Simulation summary

| compound | symmetry | case | theory | remark | result |
|---|---|---|---|---|---|
| HoKSe2 | R-3m | - | PET-OMat-S (machine-learned potential) | - | volume 29.3 Å3/atom |
| CaSnC2O6 | R-3 | - | PBE0-1/3 | - | theoretical E_gap 6.12 eV |
| Rb2GeBr2I2 | I4/mmm | +2% biaxial strain in (001), no Poisson relaxation | hybrid DFT (HSE06) | - | theoretical smallest direct gap 1.909 eV; reciprocal of the direction-averaged inverse hole effective mass 0.260 m0; elastic strain energy 4.093 meV atom⁻¹; direction-averaged in-plane stress σip (positive for tension) 0.779 GPa |
| ordered TaSe0.25S2.75 | Pm | (010) biaxial strain, ε = +1% | r2SCAN+D3(BJ) | - | longest center-to-vertex distance in the Se coordination polyhedron 2.632 Å; lattice strain perpendicular to the (010) planes -0.238 % |
| In3S4 | Cmmm | uniaxial [010] strain of -3% | DFT (r2SCAN) | - | lattice constant a 7.867 Å; lattice constant b 10.34 Å; unit-cell parameter c 3.863 Å; mass per unit volume 4.995 g/cm^3; mean nearest-neighbour distance 2.596 Å; shortest S nearest-neighbour distance 2.590 Å |
| Nb3VCrN5 | R3m | - | MS0 | - | theoretical E_gap 0.00 eV |
| UAs | P63/mmc | - | DFT (r2SCAN) | doubtful | lowest ω_opt(Γ) (< 0 if imaginary) 54.65 1/cm |
| Sc3IrO6 | R-3 | +1% biaxial strain in (0001), no Poisson relaxation | hybrid DFT (HSE06) | - | theoretical smallest direct gap 3.822 eV |
| Hf4ZrS9Te | P3m1 | (0001) biaxial strain, ε = +1% | r2SCAN+D3(BJ) | - | lattice strain perpendicular to the (0001) planes -0.433 % |
| MgCdZn2S4 | I-42m | (001) biaxial strain, ε = +2.25% | r2SCANh | - | theoretical E_gap 3.07 eV |
| Zr2MoGe6 | C222 | - | DFT (r2SCAN) | - | density of states within about 0.2 eV of the Fermi energy 0.264 states/eV per atom; GH 101.6 GPa; E_Hill 243.6 GPa; νH 0.199; longitudinal wave velocity of the polycrystalline aggregate 5.904 km s⁻¹; polycrystalline transverse sound velocity 3.620 km s⁻¹ |
| PbHfSiO5 | C2/c | - | TASK | doubtful | electron band mass 1.49 m0 |
| diamond-cubic Ge | Fd-3m | - | LAK | - | theoretical smallest direct gap 0.183 eV |
| PdNi2In | P4/mmm | - | DFT (r2SCAN) | - | B0 166 GPa |
| ordered Sn0.75Ge0.25O2 | Pmmm | +1% biaxial strain in (010), no Poisson relaxation | DFT (r2SCAN) | - | theoretical E_gap 1.30 eV |
| SnSi5C6 | P-4m2 | - | GFN1-xTB (tight binding) | - | volume 11.6 Å3/atom |